Computed values

Au4C6Zr9 (No. 139)
functional: r²SCAN
average volume per atom: 15.5 Å3/atom

Cr2Ni8O11 (No. 2), ion: Cu, by: interstitial, directions: 1
functional: a learned potential (on structures that it relaxed and DFT didn't)
copper interstitial migration energy along the most favorable pathway (machine-learning potential): 4.52 eV

AlBe2CN (No. 194)
functional: derived from a search for surface states (r2SCAN)
surface band gap as a percentage of the bulk gap at the semi-local level: 100 %

zirconium tin carbide MAX phase (0001) (No. 194)
functional: the study of a molecule's splitting in DFT (r2SCAN, on a path from the gas that only a learned potential relaxed)
remark: on the Zr side of (0001)
kinetic barrier to dissociative adsorption of H2O gas with the r2SCAN meta-GGA: 0.00 eV

AgAl27Sn14Te14 (No. 1)
functional: HSEsol
theoretical band gap Eg: 0.68 eV

Y2Mo3O12 (yttrium molybdate) (No. 15), (110) surface
functional: r²SCAN
surface energy: 0.51 J m-2

Cu5Zr (No. 216)
functional: r²SCAN
incompressibility: 156 GPa

Pb2Zr (No. 140)
functional: r²SCAN
E_f: -0.16 eV atom⁻¹

AlLiSb2Se2Sr3 (No. 14)
functional: r2SCAN+rVV10
incompressibility: 43 GPa

BiPtTe (P3m1)
functional: r²SCAN
magnetic moment: 0.00 Bohr magnetons per atom

Co3Ir (30-31) (No. 194)
functional: r²SCAN
E_vac − EF: 4.84 eV

IrN6F (Pnma), (100) surface
functional: PET-MAD, on structures that it relaxed and DFT didn't
remark: on (100), next to F and Ir
dissociative adsorption barrier of gas-phase H2 (MLIP, on MLIP-relaxed structures): 1.51 eV
dissociation barrier of adsorbed H2 (MLIP, on MLIP-relaxed structures): 1.58 eV
transition-state energy ETS for dissociative adsorption of H2 (ML force field for both relaxation and energies): 1.51 eV
H2 dissociation final-state energy EFS (adjacent fragments, ML potential energies and geometries): 1.32 eV

AlO8Ti3 (No. 10)
functional: r2SCAN+U
density: 4.07 g/cm3
formation energy with respect to competing phases: 96 meV/atom
Fermi-level density of states: 0.30 per eV per atom

A15 tantalum metal
functional: r²SCAN
density: 16.24 g/cm3
formation energy with respect to competing phases: 26 meV/atom
cohesive energy of the solid: 7.94 eV atom⁻¹
Fermi-level density of states: 0.48 per eV per atom
measured: Ta (bcc, Im-3m): cohesive energy 8.1 eV per atom; Ta (cubic, Im-3m): density 16.6 g/cm³

Ba7Cu2Bi (Cmc21)
functional: r2SCAN+rVV10
incompressibility: 16 GPa

Cs6O4Ta (No. 20)
functional: r2SCAN+rVV10
theoretical band gap Eg: 0.00 eV

Al4BeNiO8 (No. 36)
functional: r2SCAN+U
shear modulus G: 139 GPa
modulus of elasticity in tension: 348 GPa

MgNSc2 (No. 166)
functional: r²SCAN
shear modulus G: 32 GPa
modulus of elasticity in tension: 85 GPa

ι-Ce7O12
functional: r²SCAN
theoretical band gap Eg: 0.00 eV

Ga2S12Sc4SnZn (No. 4)
functional: the study of doping limits (r2SCAN, against HSE06's band edges)
lowest Fermi level attainable by p-type doping, referenced to the VBM: 1.33 eV
n-type doping limit below the conduction band minimum: 1.11 eV
lower of the n-type and p-type doping limits: 1.11 eV

F6GeTi (No. 1)
functional: HSE
theoretical band gap Eg: 4.77 eV

Pb2TeO5 (C2/c)
functional: r2SCAN+rVV10
magnetic moment: 0.00 Bohr magnetons per atom

Pt8V (211) (No. 139)
functional: GGA-PBEsol
surface energy: 2.33 J m-2

Ca2Pb3Sr3 (No. 193)
functional: r²SCAN
remark: the magnetic order is undecided
magnetic moment: 0.13 Bohr magnetons per atom

Hf2LaN4Sc (01-15) (No. 166)
functional: r²SCAN
surface energy: 1.53 J m-2

CoNi3 (No. 139)
functional: r²SCAN
average volume per atom: 10.6 Å3/atom

Al23GdO48Si6 (No. 6)
functional: PBE0
density: 3.81 g/cm3
formation energy with respect to competing phases: 80 meV/atom

KNa2Cu2AgP2 (C2/m), temperature: 700, phases: crystal
functional: r²SCAN
volume of the crystal at 700 K from ab initio molecular dynamics: 21.91 Å3/atom

HfMg3N6Ti2 (No. 12)
functional: vdW-DF-cx
average volume per atom: 10.2 Å3/atom

MgS3TeZn3 (No. 36)
functional: r2SCAN+rVV10
E_f: -1.00 eV atom⁻¹

Ag16RhB15O32 (P1)
functional: r2SCANh
remark: the magnetic order is undecided
maximum local magnetic moment: 0.99 μB
μ0M: 0.03 T

rhombohedral AlBiO3 (No. 161)
functional: r²SCAN
magnetic moment: 0.00 Bohr magnetons per atom